Computed values

crystal  symmetry  functional  result  measured
A15 IrTi₃  -  DFT (PBEsol)  Ti spin moment 0.00 μ_B  -
3C-SiC  #216  DFT (PBE)  ωTO(Γ) 775 cm-1  zone-centre TO phonon = 796 cm⁻¹ (cubic)